Simulation summary

Within r2SCAN-D4/SMD//B3LYP-D4, the aqueous cleavage of the Si-O bond of Si(OH)2F-OSiH3 (a cluster model of SiO2) by F⁻ (1 further explicit water, etchant at 1 mol/L, associative path) (remark: this method missed its lab check; with so few waters the separated reactants lie too high, so the etchant seems too reactive) is found to have a relative Gibbs energy of the pre-reactive complex (25 °C, separated reactants as zero) of -34.9 kJ mol⁻¹, a ΔG of TS1 for Si-F bond formation at 25 °C with respect to the separate reactants of -15.7 kJ mol⁻¹, a G<sub>rel</sub> of the intermediate (adduct, 25 °C, separated reactants as reference) of -43.8 kJ mol⁻¹, a Gibbs free energy of TS2 (Si–O bond cleavage with H transfer) relative to the separated reactants at 25 °C of 10.2 kJ mol⁻¹ and a Gibbs energy ΔG of the post-reactive complex relative to the reactants at infinite separation (25 °C) of -34.7 kJ mol⁻¹.